First-principles data

## h-BN, O incorporated on the N sublattice neighboring a B antisite on the N site, at the measured lattice, charge 0, spin 1/2, about C1 symmetry, nucleus: N with 3 B at 1.44 to 1.45 Å, 3.25 Å from the atom with the most spin
PBEsol on HSE06 geometries results
isotropic ¹⁴N hfcc: 3.04 MHz
¹⁴N dipolar HFCC A_dip (A∥ = A_iso + 2A_dip): 0.84 MHz
¹⁴N nuclear quadrupole coupling constant: 0.14 MHz
∫(ρ↑ − ρ↓) dV over the atom's Voronoi cell: 0.018 electrons

## AlN (aluminum nitride), Ta incorporated on the Al sublattice, charge +1, spin 1/2, about Cs symmetry, nucleus: N with 3 Al at 1.91 Å and 1 Ta at 2.08 Å, 2.08 Å from the atom with the most spin
r²SCAN on HSE06 geometries results
remark: in a test radical the isotropic part was over 25% off the all-electron value
isotropic ¹⁴N hfcc: -0.37 MHz
¹⁴N dipolar HFCC A_dip (A∥ = A_iso + 2A_dip): 2.24 MHz

## GaN (gallium nitride), Ag incorporated on the Ga sublattice, charge 0, spin 1, about Cs symmetry, nucleus: N with 3 Ga at 1.89 to 1.92 Å and 1 Ag at 2.13 Å, 3.49 Å from the atom with the most spin, mean of 2 alike
HSE06 results
isotropic ¹⁴N hfcc: 4.94 MHz
¹⁴N dipolar HFCC A_dip (A∥ = A_iso + 2A_dip): 3.93 MHz
¹⁴N nuclear quadrupole coupling constant: -0.82 MHz
asymmetry parameter η: 0.73
∫(ρ↑ − ρ↓) dV over the atom's Voronoi cell: 0.180 electrons
s contribution to the site's PAW-sphere spin magnetisation: 0.005 electrons

## GaP (gallium phosphide), S incorporated on the P sublattice neighboring N incorporated on the P sublattice, charge 0, spin 1/2, about Cs symmetry, nucleus: N with 4 Ga at 2.03 to 2.05 Å, part of the defect, 2.05 Å from the atom with the most spin
PBEsol on HSE06 geometries results
remark: this charge is never the stable one
isotropic ¹⁴N hfcc: 128 MHz
¹⁴N dipolar HFCC A_dip (A∥ = A_iso + 2A_dip): 1.14 MHz
¹⁴N nuclear quadrupole coupling constant: -0.19 MHz
∫(ρ↑ − ρ↓) dV over the atom's Voronoi cell: 0.085 electrons

## β-Si3N4, Tc incorporated on the Si sublattice, charge +1, spin 1, about Cs symmetry, nucleus: N with 2 Si at 1.73 to 1.75 Å and 1 Tc at 1.88 Å, 1.88 Å from the atom with the most spin, mean of 2 alike
HSE06 results
isotropic ¹⁴N hfcc: -0.34 MHz
¹⁴N dipolar HFCC A_dip (A∥ = A_iso + 2A_dip): 3.12 MHz
¹⁴N nuclear quadrupole coupling constant: -1.79 MHz
asymmetry parameter η: 0.42
∫(ρ↑ − ρ↓) dV over the atom's Voronoi cell: 0.137 electrons
s contribution to the site's PAW-sphere spin magnetisation: 0.001 electrons

## m-HfO2, Ti incorporated on the Hf sublattice neighboring N incorporated on the O sublattice, charge +2, spin 1/2, on the O site with 3 Hf at a mean 2.08 Å, about C1 symmetry, nucleus: N with 1 O at 1.37 Å, 1 Ti at 2.01 Å and 1 Hf at 2.34 Å, part of the defect and with the most spin
PBEsol on HSE06 geometries results
isotropic ¹⁴N hfcc: 21.2 MHz
¹⁴N dipolar HFCC A_dip (A∥ = A_iso + 2A_dip): 35.9 MHz
¹⁴N nuclear quadrupole coupling constant: -5.42 MHz
∫(ρ↑ − ρ↓) dV over the atom's Voronoi cell: 0.705 electrons

## Si2N2O (No. 36), O antisite on the N site neighboring Al incorporated on the Si sublattice, charge +1, spin 1/2, about C1 symmetry, nucleus: N with 2 Si at 1.70 to 1.71 Å and 1 Al at 1.78 Å, 2.87 Å from the atom with the most spin
DD-PBE0 on HSE06 geometries results
isotropic ¹⁴N hfcc: 5.96 MHz
¹⁴N dipolar HFCC A_dip (A∥ = A_iso + 2A_dip): 2.51 MHz
¹⁴N nuclear quadrupole coupling constant: -1.49 MHz
∫(ρ↑ − ρ↓) dV over the atom's Voronoi cell: 0.045 electrons

## α-Al2O3 (R-3c), Cl on O's site next to N on O's site, charge +1, spin 1/2, about C1 symmetry, nucleus: N with 4 Al at 1.91 to 2.02 Å, part of the defect and with the most spin
DD-PBE0 on HSE06 geometries results
isotropic ¹⁴N hfcc: 23.7 MHz
¹⁴N dipolar HFCC A_dip (A∥ = A_iso + 2A_dip): 39.1 MHz
¹⁴N nuclear quadrupole coupling constant: 5.82 MHz
∫(ρ↑ − ρ↓) dV over the atom's Voronoi cell: 0.827 electrons

## baddeleyite (ZrO2), Ta incorporated on the Zr sublattice neighboring N incorporated on the O sublattice, charge -1, spin 1/2, on the O site with 4 Zr at a mean 2.21 Å, about C1 symmetry, nucleus: N with 1 Ta at 2.11 Å and 3 Zr at 2.12 to 2.19 Å, part of the defect, 2.11 Å from the atom with the most spin
r²SCAN on HSE06 geometries results
remark: in a test radical the isotropic part was over 25% off the all-electron value
isotropic ¹⁴N hfcc: -2.64 MHz
¹⁴N dipolar HFCC A_dip (A∥ = A_iso + 2A_dip): 1.14 MHz

## ZnO (zinc oxide), S incorporated on the O sublattice neighboring N incorporated on the O sublattice, charge +2, spin 1/2, about C1 symmetry, nucleus: N with 1 S at 1.67 Å and 3 Zn at 2.05 to 2.09 Å, part of the defect and with the most spin
r²SCAN on HSE06 geometries results
remark: in a test radical the isotropic part was over 25% off the all-electron value
isotropic ¹⁴N hfcc: 27.9 MHz
¹⁴N dipolar HFCC A_dip (A∥ = A_iso + 2A_dip): 20.7 MHz

## cubic Y2O3, missing O atom neighboring N incorporated on the O sublattice, charge +2, spin 1/2, about C1 symmetry, nucleus: N with 4 Y at 2.21 to 2.89 Å, part of the defect and with the most spin
PBEsol on HSE06 geometries results
isotropic ¹⁴N hfcc: 14.5 MHz
¹⁴N dipolar HFCC A_dip (A∥ = A_iso + 2A_dip): 32.4 MHz
¹⁴N nuclear quadrupole coupling constant: 5.54 MHz
∫(ρ↑ − ρ↓) dV over the atom's Voronoi cell: 0.791 electrons

## rutile SnO2, N incorporated on the O sublattice neighboring N incorporated on the O sublattice, charge +2, spin 1, about C1 symmetry, nucleus: N with 1 N at 1.28 Å and 2 Sn at 2.12 to 2.34 Å, part of the defect and with the most spin
PBEsol on HSE06 geometries results
isotropic ¹⁴N hfcc: 11.6 MHz
¹⁴N dipolar HFCC A_dip (A∥ = A_iso + 2A_dip): -10.5 MHz
∫(ρ↑ − ρ↓) dV over the atom's Voronoi cell: 0.800 electrons